[PBEsol] titanium niobium gallium carbide TiNbGaC (#186) (remark: without LO-TO splitting): top zone-centre optical mode = 662 1/cm
[PET-OMat-S (machine-learned potential)] HfCu3S4 (P-43m) (remark: without LO-TO splitting): top zone-centre optical mode = 385 1/cm